Computed values

Within DFT (PBEsol), indium gallium arsenide (In3Ga2As5) [Imm2, No. 44] is found to have a Debye temperature from elastic constants of 268.4 K.
Within SevenNet-0 (machine-learned potential), copper indium gallium selenide (Cu2InGaSe4) [I-4, No. 82] ([110] axis strained uniaxially by +1%) is found to have a frequency of the lowest Γ-point optical mode (negative values denote imaginary frequencies) of 49.18 1/cm.
Within DFT (r2SCAN), Au2InAsTe4 [P1, No. 1] is found to have a volume per atom of 33.1 Å3/atom.
Ti2ZnN [P63/mmc] was studied in HISS, where its frequency of the lowest Γ-point optical mode (negative values denote imaginary frequencies) equals 89.44 1/cm.
In2BSb3 [P3m1, No. 156] was studied in DFT (PBEsol), where its frequency of the lowest Γ-point optical mode (negative values denote imaginary frequencies) equals 22.48 1/cm.
face-centered cubic Pt (+2.25% biaxial strain parallel to (111), zero out-of-plane strain) was studied in DFT (r2SCAN), where its out-of-plane (c-axis) ρλ product equals 3.406 10⁻¹⁶ Ω m², its E(ε) − E(0) equals 25.78 meV per atom and its avg. in-plane stress (+ = tension) equals 11.19 GPa.
lanthanum nickel palladium arsenide (LaNiPdAs2) [F222, No. 22] was studied in r²SCAN+rVV10, where its volume per atom equals 18.2 Å3/atom.
Within r²SCAN-L, InGa2AlSb2As2 [Amm2] is found to have a volume per atom of 27.3 Å3/atom.